First-principles data

DD-r²SCAN run on β-Ga2O3 (C2/m, no. 12), Hf–Li complex (Hf(Ga)–Li(Ga)), most favourable atomic arrangement for each defect charge (remark: the supercell may bias an open shell's anisotropy; not checked against measurements) finished: strain derivative of the defect formation energy, dE_f/dε, for biaxial tension in the (001) plane, q = +1, EF at the VBM = -188 meV/%, dE^f/dε under [100] uniaxial tension, charge state +1, EF = EV = -60 meV/%
HSE06 run on baddeleyite-type HfO2, C–Lu complex (C(O)–Lu(Hf)), most favourable atomic arrangement for each defect charge (remark: the supercell may bias an open shell's anisotropy; not checked against measurements) finished: strain derivative of the formation energy in charge state 0 under tensile biaxial strain in the (001) plane = -217 meV/%, strain derivative of the defect formation energy under uniaxial tension along [100], charge state 0 = -98 meV/%
DD-r²SCAN run on θ-Al2O3 (C2/m), Hf on Al's site next to a vacancy of Al, in its lowest form at each charge (remark: the spin is unsure; the supercell may bias an open shell's anisotropy; not checked against measurements) finished: strain derivative of the formation energy in charge state 0 under tensile biaxial strain in the (001) plane = -147 meV/%, strain derivative of the defect formation energy under uniaxial tension along [100], charge state 0 = -202 meV/%
HSEsol run on rutile SnO2 (P42/mnm), Ta on Sn's site next to Zn on Sn's site, in its lowest form at each charge (remark: the supercell may bias an open shell's anisotropy; not checked against measurements) finished: strain derivative of the defect formation energy, dE_f/dε, for biaxial tension in the (001) plane, q = +1, EF at the VBM = -19 meV/%, strain derivative of the defect formation energy for uniaxial stress along [100] (tensile strain positive), charge state +1, EF at the VBM, minimum over defect orientations = -10 meV/%, maximum strain derivative of the defect formation energy over orientations, uniaxial tension along [100], charge state +1, Fermi level at the VBM = 2 meV/%